Calculated properties

| Formula | System | Functional | Remark | Result |
|---|---|---|---|---|
| Si/Ti-terminated TiSi(210) with one Ti atom 0.8 Å below the surface replaced by C | cell axes ordered b < c < a, C displaced from the lattice site after relaxation | r²SCAN+rVV10 on rescaled rev-vdW-DF2 geometries | the same calculation in rev-vdW-DF2 missed its lab check on pure metals; run without spin, though it may be magnetic; metastable, as the impurity lies lower away from the site | substitution energy (C taken from gaseous CH4 minus 2 H2, Ti returned to solid Ti) 5.47 eV; segregation energy (from the like site 5.1 Å deep, negative if this site is favored) -0.58 eV |
| arsenic replacing one titanium atom 4.2 Å below the silicon-terminated (021) face of C49-TiSi2 | axes a < c < b | r²SCAN+rVV10 on rescaled rev-vdW-DF2 geometries | the same calculation in rev-vdW-DF2 missed its lab check on pure metals; the real surface would probably be partly covered by its own adatoms | substitution energy (As taken from gaseous AsH3 minus 3/2 H2, Ti returned to solid Ti) 4.43 eV |
| Ru(10-11) with one Ru atom 2.3 Å below the surface replaced by In | - | rev-vdW-DF2 | this method missed its lab check on pure metals | substitution energy (In taken from gaseous InH3 minus 3/2 H2, Ru returned to solid Ru) -0.73 eV; segregation energy (from the like site 4.4 Å deep, negative if this site is favored) 0.28 eV |
| Mg substituting for one Ni atom 5.2 Å beneath the (100) surface of ferromagnetic Ni | - | rev-vdW-DF2 | this method missed its lab check on pure metals | substitution energy (Mg taken from solid Mg, Ni returned to ferromagnetic solid Ni) -0.19 eV |
| Ta in place of one Si atom 5.4 Å below the Sc-terminated ScSi(010) surface | axes c < a < b | RPBE on rescaled rev-vdW-DF2 geometries | the same calculation in rev-vdW-DF2 missed its lab check on pure metals; run without spin, though it may be magnetic | substitution energy (Ta taken from solid Ta, Si returned to solid Si) 3.76 eV |